[PBEsol ΔSCF on r²SCAN geometries] 2H-MoS2 [P63/mmc], Re on Mo's site next to a vacancy of Mo, 2H polytype, at the measured lattice, charge -1, atom: S with 1 S at 2.04 Å, 1 Re at 2.39 Å and 1 Mo at 2.41 Å, 1.7 Å from the defect (remark: such values missed their lab check, which had only other elements): S 2p core-level shift (CLS) referenced to the ideal bulk crystal = 0.96 eV
[PBEsol ΔSCF on r²SCAN geometries] baddeleyite-type HfO2, complex formed by S on the O site and Sn on the Hf site, charge +2, on the O site with 3 Hf at 2.04 to 2.14 Å, atom: S with 1 O at 1.72 Å and 4 Hf at 2.48 to 3.30 Å, part of the defect (remark: such values missed their lab check, which had only other elements): S 2p core-level shift with respect to S_O in the 0 charge state = 2.90 eV
[r²SCAN ΔSCF] 4H-SiC [P63mc], S on C's site next to a vacancy of C, 4H polytype, charge 0, on the C site with 4 Si at 1.88 to 1.90 Å, atom: S with 4 Si at 2.15 to 2.45 Å, part of the defect (remark: such values missed their lab check, which had only other elements): S 2p core-level shift with respect to S_C in the +2 charge state = -1.47 eV, S 2p BE shift due to initial-state effects, relative to the S-on-C defect at q = +2 = -1.41 eV, final-state contribution to the S 2p core-level shift relative to S on the C site in charge state +2 = -0.06 eV
[PBEsol ΔSCF on r²SCAN geometries] zincblende GaP, complex formed by S on the P site and Zn on the Ga site, charge 0, atom: S with 3 Ga at 2.40 to 2.41 Å and 1 Zn at 2.49 Å, part of the defect (remark: such values missed their lab check, which had only other elements; one k-point can split like atoms by about 0.3 eV): S 2p core-level shift with respect to S_P in the +1 charge state = -0.46 eV